First-principles data

HSE06@PBE run on Ca2PbO4 in Pbam, (010) surface, 14.6 Å film finished: theoretical min. direct gap = 3.033 eV